Computed values

Crystal  Symmetry  Functional  Result
trigonal CaBeSbH  P3m1  DFT-r2SCAN  volume 17.3 Å^3/atom
orthorhombic Ir6GaAl5  Cmmm  DFT-r2SCAN  average Ir Bader charge -2.05 e; average Ga Bader charge 0.89 e; average Al Bader charge 2.29 e
monoclinic Sc6AsSe2S3  C2/m  DFT-r2SCAN  volume 19.0 Å^3/atom
tetragonal NiAuGa4  P4/mmm  DFT-r2SCAN  absorptive part of the interband relative permittivity at 3 eV 18; absorptive part of the interband relative permittivity at 5 eV 6.3
tetragonal LaIn5Al  P4/mmm  DFT-r2SCAN  spectral width of the hyperbolic regime 0.00 eV; average interband dielectric loss factor ε″ over the 800–2500 nm band 48
tetragonal DyB2C2  P4/mbm  DFT-r2SCAN  wavelength of the reflectance dip 440 nm; reflectivity at the bottom of the spectral dip 20 %
monoclinic Mg5NiO6  C2/m  GW (G0W0 from r2SCAN)  calculated Eg (direct) 6.04 eV; calculated fundamental gap including spin–orbit effects 6.00 eV; quasiparticle renormalization factor Z at the VBM 0.72; QP renormalization factor Z_CBM 0.70
MgIn4Bi2  Cmmm  r2SCAN+rVV10  E_form 0.00 eV per atom
orthorhombic La6Ag5Al  Cmmm  DFT-r2SCAN  electronic density of states at the Fermi level N(EF) 0.81 per eV per atom
monoclinic U2S3I2  C2/m  r2SCAN+rVV10  effective valence band density of states (300 K) 5.7e+19 per cm³; spacing between the uppermost valence band and the next one of like spin 0.01 eV; energy distance to the opposite-spin VBM 0.32 eV
K2VO2(PO4)  P21/c  r2SCAN shifted to the HSE06 gap  nb(589 nm) 1.67; n (λ = 589 nm, E at 15° to c) 1.69; refractive index at 589 nm for light polarized at 46° to a 1.73
antifluorite sodium selenide  -  r2SCAN+rVV10  electron effective mass for density of states calculations 0.26 mₑ; conduction band effective density of states Nc at room temperature 3.3e+18 per cm³; CB1–CB2 separation 4.97 eV; mh* 2.3 mₑ; effective hole mass for density of states calculations 9.1 mₑ; effective valence band density of states (300 K) 6.9e+20 per cm³